When TeMoN2Br2 (P-6m2, hexagonal) is calculated with LAK (remark: doubtful), the density of electronic states g(E) within roughly 0.2 eV on either side of the Fermi level is 0.297 states/eV per atom and the largest local spin magnetic moment μ_spin is 0.696 μ_B.
We ran DFT (PBE) on SbAs (Pm-3m, cubic) (remark: doubtful) and found that its density of electronic states g(E) within roughly 0.2 eV on either side of the Fermi level is 0.674 states/eV per atom and its mean Fermi speed is 11.18 10⁵ m/s.
When ZnSn4SeTe4 (I4mm, tetragonal) is calculated with DFT (PBE) (remark: doubtful), the density of electronic states g(E) within roughly 0.2 eV on either side of the Fermi level is 0.122 states/eV per atom.
When TiAu2 (I4/mmm, tetragonal) ((001) biaxial strain, ε = +1.6%) is calculated with DFT (r2SCAN), the density of electronic states g(E) within roughly 0.2 eV on either side of the Fermi level is 0.485 states/eV per atom, the mean Fermi speed is 3.049 10⁵ m/s, the spin polarisation near the Fermi level is 44.37 %, the largest local spin magnetic moment μ_spin is 0.415 μ_B, the energy relative to the unstrained structure is 6.094 meV per atom and the average of the two in-plane principal stresses (tension taken as positive) is 3.757 GPa.
We ran DFT (r2SCAN) on InGaNAs (R3m) (+2% uniaxial strain along [0001], other dimensions held) and found that its density of electronic states g(E) within roughly 0.2 eV on either side of the Fermi level is 0.102 states/eV per atom.
We ran DFT-LDA on W3Re (R-3m, rhombohedral) (at the lattice parameters of W3Mn) and found that its density of electronic states g(E) within roughly 0.2 eV on either side of the Fermi level is 0.679 states/eV per atom and its mean Fermi speed is 7.172 10⁵ m/s.
When TaN (P63/mmc, hexagonal) ((11-20) biaxial strain, ε = -1.5%) is calculated with DFT-LDA, the density of electronic states g(E) within roughly 0.2 eV on either side of the Fermi level is 0.167 states/eV per atom and the mean Fermi speed is 4.518 10⁵ m/s.
We ran rev-vdW-DF2 on PtMoTe4 (P-6m2) (-2% biaxial strain in the (0001) plane) and found that its density of electronic states g(E) within roughly 0.2 eV on either side of the Fermi level is 0.402 states/eV per atom and its average of the two in-plane principal stresses (tension taken as positive) is -1.282 GPa.
When CeAgCuGe2 (I-4m2) (+1% biaxial strain in the (001) plane, other dimensions held) is calculated with DFT (PBE) (remark: doubtful), the density of electronic states g(E) within roughly 0.2 eV on either side of the Fermi level is 1.603 states/eV per atom and the spin polarisation near the Fermi level is 78.90 %.
When hcp Fe (P63/mmc, hexagonal) (+3% [11-20] uniaxial strain, lateral dimensions fixed) is calculated with DFT (r2SCAN) (remark: doubtful), the density of electronic states g(E) within roughly 0.2 eV on either side of the Fermi level is 1.244 states/eV per atom and the mean Fermi speed is 3.567 10⁵ m/s.
We ran DFT (PBEsol) on ordered WGe0.5Si1.5 (Amm2, orthorhombic) ((001) biaxial strain, ε_∥ = +1.6%, ε_⊥ = 0) and found that its density of electronic states g(E) within roughly 0.2 eV on either side of the Fermi level is 0.116 states/eV per atom, its energy relative to the unstrained structure is 11.24 meV per atom and its average of the two in-plane principal stresses (tension taken as positive) is 8.030 GPa.
We ran DFT-LDA on Heusler Co2FeIn (remark: doubtful) and found that its density of electronic states g(E) within roughly 0.2 eV on either side of the Fermi level is 0.412 states/eV per atom and its spin polarisation near the Fermi level is -2.06 %.
We ran DFT (r2SCAN) on Ge2Al2Te5 (P-3m1, trigonal) (at the lattice parameters of Ge2Ga2Te5) (remark: doubtful) and found that its density of electronic states g(E) within roughly 0.2 eV on either side of the Fermi level is 0.100 states/eV per atom.
We ran DFT (PBEsol) on orthorhombic PtSi (Pnma, orthorhombic) and found that its density of electronic states g(E) within roughly 0.2 eV on either side of the Fermi level is 0.232 states/eV per atom.
When Co2PCl (R3m, rhombohedral) (at 4 GPa) is calculated with rev-vdW-DF2, the density of electronic states g(E) within roughly 0.2 eV on either side of the Fermi level is 0.470 states/eV per atom, the mean Fermi speed is 2.637 10⁵ m/s, the spin polarisation near the Fermi level is -15.97 % and the largest local spin magnetic moment μ_spin is 1.480 μ_B.
We ran PW91 on Ti2Ag (I4/mmm) (+3% uniaxial strain along [110], other dimensions held) and found that its density of electronic states g(E) within roughly 0.2 eV on either side of the Fermi level is 0.703 states/eV per atom and its mean Fermi speed is 3.365 10⁵ m/s.
In the lab, Ta (Im-3m) shows a shear modulus of 69 GPa (annealed), a Young's modulus of 185.7 GPa (isotropic), a C11 of 262 GPa (bcc) and a C12 of 157 GPa (bcc, single crystal, 300 K, adiabatic). We ran DFT (PBEsol) on Ta (Im-3m) and found that its density of electronic states g(E) within roughly 0.2 eV on either side of the Fermi level is 1.309 states/eV per atom, its mean Fermi speed is 6.114 10⁵ m/s, its polycrystalline shear modulus in the Voigt-Reuss-Hill approximation is 73.04 GPa, its Young's modulus (Voigt–Reuss–Hill average) is 196.3 GPa, its single-crystal elastic constant C11 is 288.6 GPa and its single-crystal elastic constant C12 is 169.2 GPa.
When Bi2SbGaTe6 (Cm, monoclinic) ((100) biaxial strain, ε = +1.5%) is calculated with rev-vdW-DF2 (remark: doubtful), the density of electronic states g(E) within roughly 0.2 eV on either side of the Fermi level is 0.146 states/eV per atom.
We ran DFT (r2SCAN) on CoPt2NiSi4 (Pm, monoclinic) ((001) biaxial strain, ε_∥ = +4.5%, ε_⊥ = 0) and found that its density of electronic states g(E) within roughly 0.2 eV on either side of the Fermi level is 0.323 states/eV per atom.
We ran DFT (r2SCAN) on AgCu2Sn (Amm2, orthorhombic) ((100) biaxial strain, ε = +1%) and found that its density of electronic states g(E) within roughly 0.2 eV on either side of the Fermi level is 0.246 states/eV per atom.
When DyPtBi (F-43m, cubic) ((001) biaxial strain, ε = -0.5%) is calculated with DFT (r2SCAN) (remark: doubtful: the cells may be in different spin or electronic states, so their differences needn't come from the stated change), the density of electronic states g(E) within roughly 0.2 eV on either side of the Fermi level is 1.746 states/eV per atom, the mean Fermi speed is 0.891 10⁵ m/s, the spin polarisation near the Fermi level is -88.17 % and the largest local spin magnetic moment μ_spin is 4.769 μ_B.
When Mo2BC (I-4m2, tetragonal) is calculated with DFT (PBE), the density of electronic states g(E) within roughly 0.2 eV on either side of the Fermi level is 0.455 states/eV per atom.
We ran WC on MgIr2Ge (Fm-3m) and found that its density of electronic states g(E) within roughly 0.2 eV on either side of the Fermi level is 0.317 states/eV per atom and its mean Fermi speed is 3.129 10⁵ m/s.
We ran rev-vdW-DF2 on HfSe2 (P63/mmc, hexagonal) (remark: doubtful) and found that its density of electronic states g(E) within roughly 0.2 eV on either side of the Fermi level is 0.120 states/eV per atom.
We ran optB88-vdW on TaTi2N3 (R32, rhombohedral) and found that its density of electronic states g(E) within roughly 0.2 eV on either side of the Fermi level is 0.757 states/eV per atom.
We ran DFT (PBE) on HfMoN2 (P3m1, trigonal) and found that its density of electronic states g(E) within roughly 0.2 eV on either side of the Fermi level is 0.492 states/eV per atom.
We ran DFT (PBE) on Mg3Bi (Pm-3m, cubic) and found that its density of electronic states g(E) within roughly 0.2 eV on either side of the Fermi level is 0.388 states/eV per atom, its mean Fermi speed is 10.17 10⁵ m/s, its polycrystalline shear modulus in the Voigt-Reuss-Hill approximation is 13.36 GPa, its Young's modulus (Voigt–Reuss–Hill average) is 36.07 GPa, its single-crystal elastic constant C11 is 52.42 GPa and its single-crystal elastic constant C12 is 33.92 GPa.
When AuSn (P63/mmc) is measured, the melting point is 418 °C (thermal analysis). We ran DFT (PBEsol) on AuSn (Pnma, orthorhombic) and found that its density of electronic states g(E) within roughly 0.2 eV on either side of the Fermi level is 0.419 states/eV per atom and its melting point is 587.3 K.
We ran PBE+D3 on La6ZnPbC2 (P4/mmm, tetragonal) and found that its density of electronic states g(E) within roughly 0.2 eV on either side of the Fermi level is 0.852 states/eV per atom.
We ran DFT (PBE) on half-Heusler MgNiBi (F-43m, cubic) and found that its density of electronic states g(E) within roughly 0.2 eV on either side of the Fermi level is 0.494 states/eV per atom and its mean Fermi speed is 6.507 10⁵ m/s.
We ran DFT (PBE) on Ti3Hf2C2N3 (I4/mmm, tetragonal) ((001) biaxial strain, ε = +1.6%) and found that its density of electronic states g(E) within roughly 0.2 eV on either side of the Fermi level is 0.371 states/eV per atom, its energy relative to the unstrained structure is 8.988 meV per atom and its average of the two in-plane principal stresses (tension taken as positive) is 8.220 GPa.
When TlSe-type InTlTe2 (I4/mcm) is calculated with DFT (PBE) (remark: doubtful), the density of electronic states g(E) within roughly 0.2 eV on either side of the Fermi level is 0.325 states/eV per atom.